Calculated properties

formula & system & functional & remark & change in ionisation energy from the bare film (from the bulk band edge, mean of both faces) [eV] \\
\hline
a free-standing (112) film of 8 cation layers cut from tetragonal (P42/nmc) ZrO2 & indexed on a 3.6 × 3.6 × 5.2 Å cell, with 3 HCl taken up on each face per 37 Å² cell & one-shot HSE06 on r2SCAN+rVV10 orbitals and geometries & not checked against measurements; the bare film is only metastable; it may have no barrier to the lower form; sensitive to the arrangement of H; only metastable & 1.69 \\